Computed values

## alpha-cristobalite SiO₂(101) with 4.9 surface Si-H sites/nm², methoxo(methyl)bis(methylcyclopentadienyl)hafnium adsorbed, in-plane cell area 1.63 nm²
optB88-vdW//r²SCAN+rVV10 results
remark: not checked against measurements
adsorption energy for molecular (undissociated) adsorption, negative if favorable: -0.84 eV

## a-Ta₂O₅/O-Ru(EtCp)* with 4.7 OH nm⁻², formed via O-H* + Ru(EtCp)(dmpd) → O-Ru(EtCp)* + Hdmpd, H2 adsorbed, in-plane cell area 1.27 nm²
r²SCAN+rVV10 results
remark: not checked against measurements; a bond of the adsorbed molecule is much longer than in the gas; one patch of a glass that a learned potential made; the precursor's own reaction is doubtful; the slab has a lower form
adsorption energy for molecular (undissociated) adsorption, negative if favorable: -0.50 eV

## Cu2O(100) with 5.6 bridging OH per nm² (a model of copper's native oxide), H2O adsorbed on a full inhibitor layer of ethanol (bound by EtOH + OH* → C2H5O* + H2O; 5.6 per nm²), 1.43 nm² cell
rev-vdW-DF2//r²SCAN+rVV10 results
remark: r2SCAN+rVV10 missed its lab check on layers' densities and losses
adsorption energy for molecular (undissociated) adsorption, negative if favorable: -0.09 eV

## non-crystalline HfO₂ with 6.7 surface OH groups per square nanometer, HfCl4 adsorbed on a full inhibitor layer of methanethiol (bound by MeSH + OH* → CH3S* + H2O; 3.3 per nm²), in-plane cell area 1.19 nm²
ωB97M-V//r²SCAN+rVV10 results
remark: not checked against measurements; includes a rearrangement of the surface; one patch of a glass that a learned potential made
adsorption energy for molecular (undissociated) adsorption, negative if favorable: -1.76 eV

## clean Cu(111), (benzene)(1,3-cyclohexadiene)ruthenium adsorbed on a full inhibitor layer of aniline (bound by aniline → C6H6N* + ½ H2; 5.4 per nm²), in-plane cell area 1.48 nm²
r²SCAN+rVV10 results
remark: not checked against measurements
adsorption energy for molecular (undissociated) adsorption, negative if favorable: -0.48 eV

## clean W(110), (tert-butyl)(dimethylamino)dimethylsilane adsorbed, in-plane cell area 1.13 nm²
rev-vdW-DF2//r²SCAN+rVV10 results
remark: this method missed its lab check on desorption
adsorption energy for molecular (undissociated) adsorption, negative if favorable: -0.95 eV

## unpassivated a-Al₂O₃ slab without adsorbates, tricarbonyl(trimethylenemethane)ruthenium adsorbed on a full inhibitor layer of (dimethylamino)trimethylsilane (bound by SiMe3(NMe2) → SiC4H12N* + CH3*; 0.9 per nm²), in-plane cell area 1.11 nm²
r²SCAN+rVV10 results
remark: not checked against measurements; one patch of a glass that a learned potential made
adsorption energy for molecular (undissociated) adsorption, negative if favorable: -0.89 eV

## 0.25 ML O(hcp)/Ru(0001) in the (2×2) phase, MoO2Cl2 adsorbed on a full inhibitor layer of aniline (bound by aniline → C6H6N* + ½ H2; 4.0 per nm²), less one molecule per cell,, in-plane cell area 1.76 nm²
rev-vdW-DF2//r²SCAN+rVV10 results
remark: not checked against measurements
adsorption energy for molecular (undissociated) adsorption, negative if favorable: -1.62 eV